Computed values

compound & system & theory & remark & core-level Cu 2p3/2 binding energy (from the Fermi level, calibrated to one measured line) [eV] & core-level Cu 2p3/2 binding-energy shift (relative to the substrate's own line) [eV] \\
\hline
uncovered (111) face of copper & surface Cu atom (bonded to 9 Cu, and to In of the adsorbate; level with the adsorbate-free surface's top heavy atom; one of 2 alike) beside reacted InI3 (split into In (on Cu) and 3 × I (on Cu)), coverage 1.14 per nm² & PBEsol ΔSCF on r2SCAN+rVV10 geometries & its lab check passed, but had no case like this; other products may be lower & 932.80 & -0.01 \\